Calculated properties

Task: estimate the PBEsol + non-self-consistent spin-orbit coupling on rescaled r2SCAN geometries result for a suspended (10-10)-oriented film, 1.9 nm in thickness, of osmium (space group P6_3/mmc) (conduction along [1-210] at 300 K, 16 layers of atoms, each face ending in Os and cut 0.79 Å above the layer beneath) (remark: not checked against measurements; functionals differ widely on its moments).
Answer: ballistic conductance per width G/W at -0.2 eV relative to the Fermi level 25.8 G₀/nm, ballistic conductance per width G/W at -0.1 eV relative to the Fermi level 25.9 G₀/nm, ballistic conductance per width G/W at +0.1 eV relative to the Fermi level 27.2 G₀/nm and ballistic conductance per width G/W at +0.2 eV relative to the Fermi level 27.8 G₀/nm